Calculated properties

## Tl₆WO₁₂ in R3̄
DFT (r2SCAN) results
high-frequency dielectric constant ε_∞ (r2SCAN): 6.99

## Bi₇Ti₁₆SbO₄₄ in P1
r2SCANh results
ΔH_f: -2.8 eV/atom

## CaCu5-type LaCu₅(101̄0) surface
DFT (r2SCAN) results
remark: on the LaCu side of (10−10), with the saddle 0.83 eV below the gas
r2SCAN activation energy for H₂O dissociation from the gas phase: 0.00 eV

## KCrO₂ in P6₃/mmc
DFT (r2SCAN) results
shear modulus: 78 GPa
Young's modulus E: 196 GPa

## LiNbO3-type ZnSnO₃, Si in an interstitial position
a hydrogen-like model (on r2SCAN's band mass) results
remark: a hydrogen-like estimate
ionization energy of the deepest defect level, measured from the nearer band edge: 0.22 eV

## SrNi₂Ge in P6₃/mmc
DFT (r2SCAN) results
ΔH_f: -0.4 eV/atom

## BaAu₂S₂ in I4₁/amd
r2SCANh results
net magnetic moment μ: 0.0 μB/atom

## V₃GeC(130) surface in Cmcm, sites: 1
RPA, on RPBE's structures results
ΔE_N* (RPA): -1.04 eV